DFT results

* amorphous InGaZnO4 with a low mass density of 5.53 g cm⁻³, Ga atom (neighbours O at 1.88, 1.89, 1.92, 1.95 and 2.00 Å; nearest metal In at 2.90 Å), quenched, defect-free, sample ID 3: r2SCAN meta-GGA (remark: not checked against measurements; a learned potential made the glass) Ga 1s binding energy shift without final-state effects, relative to the Ga average in the defect-free film 0.20 eV